Simulation summary

amorphous In-Ga oxide (In:Ga = 2:1), In atom (bonded to 6 O; 3.73 Å from the defect) at interstitial H (charge -1; as a hydroxyl; nearest metals In at 2.4 Å, In at 2.6 Å, In at 2.7 Å, In at 2.8 Å and Ga at 3.1 Å) / HSE06 on r2SCAN geometries (remark: such values missed their lab check, which had only other elements; a learned potential made the glass; metals trap two of the electrons, and in HSE06 such forms are almost never as stable as charge +1) / ¹¹⁵In C_Q: -110 MHz
wurtzite zinc oxide (space group P6_3mc, hexagonal), H–Na defect pair (H_i–Na_Zn), charge 0, atom: Na with 4 O at 2.18 to 2.27 Å, part of the defect / DFT-r2SCAN / Na Bader charge q (ground state): 0.86 e
bare W(110), one impact of a neutral 50 eV Ar atom, incident along the normal, on a line that passes 0.87 Å from W at the top and 0.84 Å from W 2.1 Å below the top, slab at 0 K, depths below the host's highest atom, negative above it / r2SCAN molecular dynamics (remark: one trajectory, not a mean) / potential energy change ΔV at 115.3 fs along the trajectory: 15.34 eV / potential energy change ΔV at 367.3 fs along the trajectory: 7.34 eV
gas-phase reaction [Lu(NMe2)3]2 → 2 Lu(NMe2)3 / a collision-limit estimate on r2SCAN-D4//PBE0-D3(BJ) (remark: not checked against measurements) / maximum possible log10 k∞ at 200 °C, k∞ in s⁻¹: -10.8 / maximum possible log10 k∞ at 300 °C, k∞ in s⁻¹: -5.5 / maximum possible log10 k∞ at 400 °C, k∞ in s⁻¹: -1.8
gas-phase reaction Al(N(CH3)2)2(CH3O) → Al(N(CH3)2)(CH3O) + N(CH3)2 / PBE0-D3(BJ) (remark: not checked against measurements) / heat of reaction, ΔH, at 298 K: 356.8 kJ/mol / reaction entropy ΔS at T = 298 K and p = 1 bar: 190 J/(mol K)
beta-silicon nitride, Ge at the N position (Ge_N), N site, CN = 3 (Si), d_avg = 1.74 Å, M = 1 μB (q = -2), 0 μB (q = -3) / HISS (remark: it has rearranged away from the named sites; one charge is never the lowest (negative U); such values missed their lab check) / optical ionization energy (vertical) for electron detrapping from charge -3: 2.66 eV / classical (Franck-Condon) emission energy for radiative hole capture at charge -3: 3.97 eV
CH3CH2CH3 on the Si-terminated (10-12) surface of NbSi2 / detailed balance with unit sticking on rev-vdW-DF2 (remark: this method missed its lab check on binding energies) / log10 of the rate constant for desorption in s⁻¹ at 200 °C: 12.1 / log10 of the rate constant for desorption in s⁻¹ at 300 °C: 12.5 / log10 of the rate constant for desorption in s⁻¹ at 400 °C: 12.8
a-InGaZnO4 cooled at a rate of 270 × 10¹² K/s, O atom (neighbours Zn at 1.99 Å (which has 4 O), In at 2.13 Å (5 O), In at 2.29 Å (5 O), In at 2.37 Å (6 O)), pristine structure from quench run 3, 1 eV line broadening, absolute energy scale set by the measured peak of ZnO / LAK with a full core hole on r2SCAN geometries (remark: not checked against measurements; a learned potential made the glass) / oxygen K-edge photoabsorption cross section at peak 1 of 3: 0.86 Mb / O K-edge XANES peak height (absolute cross section, 2nd of 3 peaks): 0.88 Mb / O K-edge XANES intensity at the top of peak 3 of 3 (as a cross section): 0.87 Mb
SrCdGe (strontium cadmium germanide) (space group Pnma, orthorhombic), r²SCAN geometry, b < a < c setting / r2SCAN+SOC + Boltzmann transport with a constant mean free path (remark: not checked against measurements; its Fermi surface is small, so slight doping could change this greatly) / three-axis average of the transverse orbital MR at a field-mean free path product of 100 T nm: 6.5 % / three-axis average of the transverse orbital MR at a field-mean free path product of 1000 T nm: 180 % / orbital Δρ/ρ (B ∥ I, three-axis average, Bℓ = 100 T nm): 1.8 % / orbital Δρ/ρ (B ∥ I, three-axis average, Bℓ = 1000 T nm): 15 %
P21/c ZrO2 with 6.25% of the cations replaced by Y and 6.25% by Ta, σ = 0, single SQS configuration, Zr28Y2Ta2O64 / DFT-PBEsol (remark: not checked against measurements) / computed E_gap (counting any defect levels): 3.49 eV
gas-phase fragmentation of precursor ion BH2(OH2)⁺ to product ion BH2⁺ and neutral H2O / ωB97M-V//ωB97X-D3(BJ) (remark: not checked against measurements) / dissociation energy at 0 K: 3.21 eV
tetragonal (P42/nmc) Hf0.5Zr0.5O2 with Gd on 6.25% of the cation sites and compensating vacancies on 1.56% of the O sites, clamped to the polar phase's (001) plane at -2% biaxial strain, in its own lowest orientation, one quasi-random Hf15Zr15Gd2O63 cell / r2SCAN+rVV10 / effective coordination number of oxygen: 3.4 / mean bond length at O sites: 2.145 Å
diamond-cubic germanium (space group Fd-3m, cubic), vacancy (V_Ge), at the measured lattice, charge -3, spin 1/2, about C1 symmetry, nucleus: Ge with 4 Ge at 2.46 to 2.52 Å, 5.63 Å from the atom with the most spin / r2SCAN on HSE06 geometries (remark: probably depends on the cell's size; sensitive to the k-mesh) / spin density integrated over the atom's Voronoi cell: 0.017 electrons
amorphous In-Zn oxide (In:Zn = 5:1), In atom (bonded to 6 O; to 5 O without the defect; 3.80 Å from the defect) at an O vacancy holding two H (charge 0; as two H on metals; the missing O was bonded to 3 In; nearest metals In at 2.0 Å, In at 2.1 Å, In at 2.3 Å, In at 2.8 Å and In at 3.3 Å) / DFT-r2SCAN (remark: such values missed their lab check, which had only other elements; a learned potential made the glass) / ¹¹⁵In C_Q: 255 MHz / EFG tensor asymmetry: 0.04
α-alumina (space group R-3c, rhombohedral), O–O defect pair (O_i–O_i), charge +2, spin 1, about C1 symmetry, nucleus: O with 4 Al at 1.84 to 2.03 Å, 5.64 Å from the atom with the most spin / DFT-HSE06 / isotropic ¹⁷O HFCC: -9.64 MHz / anisotropic ¹⁷O hyperfine coupling constant b (A∥ = a + 2b): -5.97 MHz / ¹⁷O quadrupolar coupling constant CQ: 2.31 MHz / asymmetry parameter of the electric-field-gradient (EFG) tensor: 0.15 / spin density integrated over the atom's Voronoi cell: 0.065 electrons / spin-up minus spin-down s occupation in the atom's PAW sphere: 0.003 electrons
monoclinic zirconia (space group P2_1/c, monoclinic), Re at the Zr position (Re_Zr), ground-state configuration in each charge state / DD-r2SCAN (remark: not checked against measurements) / Ω_rel for q = +1 with EF at the valence-band maximum: -6.8 Å3 / V_rel (q = +1, EF = CBM): -6.5 Å3